First-principles data

Ag3Al5 (Cm), (010) surface, 4.4 Å film by PBEsol => WF 4.39 eV
BaRhCu₂, (112̄0)-oriented slab, roughly 8 angstroms thick, using the ordered phase's crystallographic axes by r²SCAN => WF 3.18 eV
orthorhombic IrIn₃ (110) (Pnma, #62), film thickness 11.1 Å by PBEsol => WF 4.27 eV
Ta2VSi2 (P4/mbm), (100) surface, 9.7 Å film by N12 => WF 4.18 eV
orthorhombic WRh₃ (100) (Pmmn, #59), film thickness 4.3 Å by HSE06 => WF 5.02 eV
monoclinic Hf₂NbSnS₈ (P2/m, #10), freestanding sheet, 1L by HSE06+D3(BJ) (remark: doubtful) => WF 5.52 eV
monoclinic Ca₃Sc₂HfAs₆ (010) (C2/m, #12), film thickness 5.9 Å by HISS (remark: doubtful: this k-mesh is coarse for a metal) => WF 4.12 eV
monoclinic CaMg₃Zn (010) (P2₁/m, #11), film thickness 8.5 Å by r²SCAN => WF 3.36 eV